DFT results

Within r2SCAN+D3(BJ), tetragonal ordered Zr0.5Ti0.5O2 in I-4m2 is found to have a volume per atom of 12.8 Å3/atom.
The (001) surface plane of MoPt2-type VNi2 (15.0 Å film) was studied in MEAM (force field), where its surface energy equals 2.44 J/m2.
A neutral C vacancy in Si7C in P-4m2 (32-atom cell) was studied in PBEsol, where its average nearest-neighbor outward relaxation at the defect site equals -0.002 Å and its maximum atomic displacement in the host lattice equals 0.359 Å.
Within PBEsol, the (11-20) surface plane of hexagonal hafnium tungsten nitride (HfWN2) in P-6m2 (7.3 Å film) is found to have a surface energy of 1.21 J/m2.
The (100) surface plane of orthorhombic cesium sulfide (Cs2S3) in Cmc21 (3.9 Å film) was studied in vdW-DF-C09, where its calculated lowest direct band-gap energy E_dir equals 1.706 eV.
As measured, bulk AlP (F-43m) has a band gap of 2.43 eV. The (110) surface plane of zinc-blende AlP (3.9 Å film) was studied in HSEsol, where its calculated bandgap equals 3.04 eV.
trigonal Ti3S5Se in P3m1 was studied in PBE+D3(BJ), where its a-axis length equals 3.379 Å and its lattice constant c equals 16.76 Å.
Experiment gives Ni (fcc, Fm-3m) an ordered moment of 0.6 μB (for Ni, 0 K, neutron diffraction). Within LDA, body-centered cubic Ni is found to have a N(E) within ~0.4 eV of E_F of 2.113 states/eV per atom, a spin polarisation near the Fermi level of -37.11 % and a largest local magnetic moment (spin contribution) of 0.427 μ_B.
The (010) surface of Zn3S2Se in Imm2 (5.8 Å film) was studied in HSE06@PBE, where its calculated bandgap equals 3.09 eV.
Within r2SCAN, a neutral tin-on-silicon antisite defect (site 6 of 9) in monoclinic ordered Sn0.1Si0.9 in Cm (30-atom cell, Si-rich) is found to have an E_f of -0.33 eV.
TiV3Co4Si4 in Pm was studied in SevenNet-l3i5 (machine-learned potential), where its volume per atom equals 12.3 Å3/atom.
Within HSE06@PBE, the (11-20) surface plane of trigonal AlBN2 in P3m1 (4.3 Å film) is found to have a calculated lowest direct band-gap energy E_dir of 3.214 eV.
Within PBEsol, chlorine-site sulfur in matlockite-type BaFCl (1 in 8) is found to have a net spin magnetic moment per cell of 0.997 μ_B and a largest local magnetic moment (spin contribution) of 0.486 μ_B.
Within PBE, Na2TaNbO6 in C2 is found to have a crystal density of 4.937 g/cm^3, a mean distance to the closest neighbouring atom of 2.052 Å, an a-axis length of 5.207 Å, a b of 9.726 Å, a lattice constant c of 5.638 Å and a lattice parameter β (conventional cell) of 101.6 deg.
The (100) surface plane of orthorhombic titanium cobalt silicide (TiCoSi) in Pnma (12.1 Å film) was studied in PBEsol, where its surface energy equals 2.95 J/m2.
A sheet of CdBr2 was studied in SCAN, where its ionisation energy equals 7.63 eV.
Within PW91, PtPdGe2 in Pmn21 (remark: doubtful: it includes the strain energy of another functional's geometry) is found to have a ΔH_f of -0.45 eV/atom.
Within PBE, the (110) surface plane of c-BAs (21.9 Å film) (remark: doubtful: it includes the strain energy of another functional's geometry) is found to have a surface energy of 1.48 J/m2.
Experimentally, Fe0.5Ni0.5 (alloy, Fm-3m) has an ordered moment of 2.54 μB (single crystal, for Fe, 300 K, disordered, neutron scattering). Within PBEsol, L10 NiFe in P4/mmm is found to have a N(E) within ~0.4 eV of E_F of 0.797 states/eV per atom, a spin polarisation near the Fermi level of -26.38 % and a largest local magnetic moment (spin contribution) of 2.554 μ_B.
Within PBE, the (10-10) surface of RbC8 in P6/mmm (17.1 Å film) (remark: doubtful: it includes the strain energy of another functional's geometry) is found to have a surface energy of 2.47 J/m2.
orthorhombic ordered Zr0.75Hf0.25Se2 in Pmm2 was studied in PET-OMat-S+D3(BJ) (machine-learned potential), where its volume per atom equals 25.7 Å3/atom.
Within PBE, the (001) surface plane of rock-salt PbTe in Fm-3m (19.3 Å film) (remark: doubtful: it includes the strain energy of another functional's geometry) is found to have a surface energy of 0.14 J/m2.
Within PW91, the (111) surface plane of face-centered cubic Pd (13.4 Å film) is found to have a N(E) within ~0.2 eV of E_F of 2.157 states/eV per atom.
Within PBE+D3(BJ), a neutral selenium vacancy defect (site 3 of 3) in orthorhombic ordered MoSe1.5Te0.5 in Pmm2 (24-atom cell, from the pure elements) is found to have an E_f of 3.35 eV.